{"formula": "strontium hafnium nickel oxide (Sr2HfNiO6)", "sg": "P4/mmm", "case": "-1.5% biaxial strain in the (110) plane", "xc": "r²SCAN", "maximum spin magnetic moment on a single atom [Bohr magnetons]": 0.609, "total energy per atom referenced to zero strain [meV per atom]": 6.071, "half-trace of the in-plane stress tensor (compression negative) [GPa]": -5.118}
{"formula": "tantalum iron telluride (TaFeTe2)", "sg": "P3m1", "case": "spins up-up-down", "xc": "LDA", "maximum spin magnetic moment on a single atom [Bohr magnetons]": 0.671}
{"formula": "CrRbSe2O8", "sg": "P-3", "xc": "LDA+U", "maximum spin magnetic moment on a single atom [Bohr magnetons]": 2.806}
{"formula": "CsMnCl3", "sg": "Pm-3m", "case": "+3% biaxial strain in the (001) plane, other dimensions held", "xc": "r²SCAN", "maximum spin magnetic moment on a single atom [Bohr magnetons]": 4.388}
{"formula": "C10H24Cu2N4O8", "sg": "P-1", "case": "at 1 GPa", "xc": "HSE06+D3(BJ)", "remark": "not the ground state", "maximum spin magnetic moment on a single atom [Bohr magnetons]": 0.721}
{"formula": "intermetallic VPd3", "sg": "Pm-3m", "case": "+1% biaxial strain in the (001) plane", "xc": "r²SCAN", "maximum spin magnetic moment on a single atom [Bohr magnetons]": 1.649}
{"formula": "triuranium octoxide", "sg": "P-62m", "xc": "LDA+U", "maximum spin magnetic moment on a single atom [Bohr magnetons]": 0.602}
{"formula": "strontium chromium iron oxide (Sr4CrFeO6)", "sg": "C2/m", "case": "+0.8% uniaxial strain along [001]", "xc": "PBEsol", "maximum spin magnetic moment on a single atom [Bohr magnetons]": 2.341}
{"formula": "Th3P4-type U3Sb4", "case": "+2.4% biaxial strain in the (111) plane, other dimensions held", "lab value": "unstrained U3Sb4 (Th3P4 type, I-43d): ordered moment 2.36 μB (for U, U5-6 sites, net moment along [001])", "xc": "PBEsol", "maximum spin magnetic moment on a single atom [Bohr magnetons]": 1.905, "total energy per atom referenced to zero strain [meV per atom]": 17.55, "half-trace of the in-plane stress tensor (compression negative) [GPa]": 4.327}
{"formula": "Ca2MnS3", "sg": "C2/m", "case": "at 6 GPa", "xc": "HSE06", "maximum spin magnetic moment on a single atom [Bohr magnetons]": 4.365}
{"formula": "Eu2Zn7Al", "sg": "P-4m2", "xc": "PBEsol+SOC", "maximum spin magnetic moment on a single atom [Bohr magnetons]": 6.436, "largest orbital moment magnitude on any atom [Bohr magnetons]": 0.472}
{"formula": "CrSbS4", "case": "atomically thin sheet", "xc": "HSE06", "remark": "not the ground state", "maximum spin magnetic moment on a single atom [Bohr magnetons]": 3.016}